First-principles data

* TiNi2Ga [P4/mmm], (110) surface, 6.4 Å film: optPBE-vdW E_vac − E_F 4.5 eV